1. Ba4SbI2Cl3 (space group Cm): PET-OMat-S (machine-learned potential) G_Hill 5.95 GPa, Young's modulus E in the Hill approximation 15.53 GPa, ω_max(Γ) of the simulation cell 146.0 1/cm, Poisson's ratio (Voigt–Reuss–Hill average) 0.306, longitudinal sound speed in the polycrystalline material 2.381 km s⁻¹, S-wave velocity of the polycrystalline material 1.259 km s⁻¹
2. MnIr3Al2 (space group P-3m1): r2SCAN+rVV10 magnetic moment per atom 0.71 Bohr magnetons per atom
3. TaMo (space group Cmmm): LDA average DOS within approximately ±0.2 eV of the Fermi level 0.646 states/eV per atom, average band velocity magnitude at E_F 7.253 10⁵ m/s
4. ordered Ga0.4In0.4Al0.2N (space group R-3m): HSE06 V/N 10.4 Å³/atom
5. AuCd2GaTe4 (space group I-42m): GGA-PBEsol calculated band gap 0.00 eV
6. ZrCu2Ga (space group P4/mmm): GGA-PBEsol (remark: without LO-TO splitting) ω_max(Γ) 234 1/cm
7. TlSnI3 (space group R-3): LDA formation energy -0.81 eV/atom
8. ordered Mg0.5Zn0.5S (space group Pna2_1), +1% biaxial strain parallel to (001), zero out-of-plane strain: r²SCAN mean nearest-neighbor separation 2.380 Å, shortest bond length from Mg to its first coordination sphere 2.456 Å, maximum distance from Mg to its first-shell neighbors 2.470 Å
9. HfRhBi (space group F-43m): SevenNet-l3i5+D3(BJ) (machine-learned potential) formation energy -0.63 eV/atom
10. ZnAl4As4S (space group R3m), +2.4% biaxial strain in the (0001) plane, other dimensions held: GGA-PBEsol (remark: doubtful) ε(0) 12.1
11. ordered Ta1.5Nb2.5Pt (space group Amm2): GGA-PBEsol (remark: without LO-TO splitting) ω_max(Γ) 232 1/cm
12. AuIn2 (space group Fm-3m): HSE06 lowest q = 0 optical phonon frequency ν_opt (minus sign if imaginary) 113.2 1/cm